First-principles data

Crystal	Symmetry	Theory	Calculated lowest direct G₀W₀ quasiparticle gap including SOC [eV]	Calculated G₀W₀+SOC gap difference E$_{g}$(direct) − E$_{g}$(fundamental) [eV]
rhombohedral ZnGaPS	R3m, No. 160	G₀W₀@r²SCAN (with r²SCAN's spin-orbit coupling added)	3.02	0.02
monoclinic indium orthovanadate	C2/m, No. 12	G₀W₀@r²SCAN (with r²SCAN's spin-orbit coupling added)	5.39	0.13
Ba2HgI6	P21/c	G₀W₀@r²SCAN (with r²SCAN's spin-orbit coupling added)	3.17	0.01
pyrite-type MgSe2	Pa-3	G₀W₀@r²SCAN (with r²SCAN's spin-orbit coupling added)	3.39	0.16
Ag2Ga2Se3S	C2	G₀W₀@r²SCAN (with r²SCAN's spin-orbit coupling added)	1.83	0.00
β-dirubidium oxalate	-	G₀W₀@r²SCAN (with r²SCAN's spin-orbit coupling added)	6.90	0.00
triclinic BiZrO$_{4}$	P$\bar{1}$, No. 2	G₀W₀@r²SCAN (with r²SCAN's spin-orbit coupling added)	2.34	0.00
hexagonal cadmium(II) telluride (CdTe)	P6$_{2}$22, No. 180	G₀W₀@r²SCAN (with r²SCAN's spin-orbit coupling added)	1.04	0.10
ZrSn2O6	P-31m	G₀W₀@r²SCAN (with r²SCAN's spin-orbit coupling added)	5.40	0.00
CdBe2Se3	Fdd2	G₀W₀@r²SCAN (with r²SCAN's spin-orbit coupling added)	3.75	0.00
In5As3S3	Pmm2	G₀W₀@r²SCAN (with r²SCAN's spin-orbit coupling added)	1.14	0.00
tetragonal Ca$_{2}$GaPN$_{4}$	I$\bar{4}$, No. 82	G₀W₀@r²SCAN (with r²SCAN's spin-orbit coupling added)	5.73	0.32
rhombohedral ordered Cd$_{0.8}$Zn$_{0.2}$Se	R3m, No. 160	G₀W₀@r²SCAN (with r²SCAN's spin-orbit coupling added)	1.67	0.00
TlBiO3	Pna21	G₀W₀@r²SCAN (with r²SCAN's spin-orbit coupling added)	2.35	0.11
matlockite (PbClF)	P4/nmm	G₀W₀@r²SCAN (with r²SCAN's spin-orbit coupling added)	5.14	0.06
kotoite-type trimagnesium diborate	-	G₀W₀@r²SCAN	9.30	0.36
tetragonal calcium titanium trioxide	I4/mcm, No. 140	G₀W₀@r²SCAN	4.17	0.01
Ag2BeGeSe4	I-42m	G₀W₀@r²SCAN (with r²SCAN's spin-orbit coupling added)	0.85	0.00
Tl3NbSe4	I-43m	G₀W₀@r²SCAN (with r²SCAN's spin-orbit coupling added)	2.70	0.02
orthorhombic Sr$_{2}$NbO$_{3}$N	Cmcm, No. 63	G₀W₀@r²SCAN (with r²SCAN's spin-orbit coupling added)	1.77	0.00
triclinic LaAsSe$_{4}$	P$\bar{1}$, No. 2	G₀W₀@r²SCAN (with r²SCAN's spin-orbit coupling added)	1.36	0.03
Zn2GaAsN4	Pmn21	G₀W₀@r²SCAN (with r²SCAN's spin-orbit coupling added)	2.99	0.00
chalcopyrite zinc tin diarsenide	-	G₀W₀@r²SCAN (with r²SCAN's spin-orbit coupling added)	0.50	0.00
monoclinic Li$_{2}$Y$_{2}$B$_{2}$TeO$_{10}$	P2$_{1}$/c, No. 14	G₀W₀@r²SCAN (with r²SCAN's spin-orbit coupling added)	6.45	0.07